Computed values

[rev-vdW-DF2] WSi15F64 (No. 215): V/N = 16.0 A^3/atom
[LDA] CaLa3Te4 (Cmmm): V/N = 31.4 A^3/atom
[r2SCAN] BiPd3O6(021) slab (No. 65): electron work function = 5.43 eV
[r2SCAN] Cu9Al27BiAs17Se18(001) slab (No. 25) (remark: may be polar): specific surface energy = 0.54 J/m2
[r²SCAN+rVV10] Ca15Bi32SnO64 (No. 8), non-spin-polarized: V/N = 16.9 A^3/atom
[RPBE] Hf3Ni4Ge4(011) slab (No. 71): adsorption energy of CO calculated with the RPBE functional = -1.29 eV
[r2SCAN] W2Co21B6 (Fm-3m): energy cost of the most favourable interchange of two atoms of different species = 1.09 eV
[r2SCAN] Nb5Ga2Sb(114) slab (No. 140): electron work function = 4.03 eV